L12 Mn3Ge (+1.6% equibiaxial strain in (111)) was studied in PBEsol, where its net magnetic moment μ equals 1.27 μB per atom. In the lab, unstrained Mn3Ge (D0_22, I4/mmm) shows a saturation moment per atom of 0.23 μB (298 K, composition Mn3.4Ge).

Mo2IrAg2Pt3 (Pmm2) (fixed Mo2IrCo2Pt3 cell) was studied in vdW-DF-C09, where its DOS near E_F (about ±0.2 eV) equals 0.839 states/eV per atom.

rutile-type ruthenia (-3% equibiaxial strain in (001)) was studied in r²SCAN, where its DOS near E_F (about ±0.2 eV) equals 0.465 states/eV per atom, its strain energy per atom equals 28.41 meV per atom and its average in-plane stress (σ_xx + σ_yy)/2 (tensile > 0) equals -15.12 GPa.

Sr2ZrHfO6 (Fm-3m) was studied in HISS (remark: doubtful), where its hole effective mass (harmonic mean over directions) equals 1.196 m_e.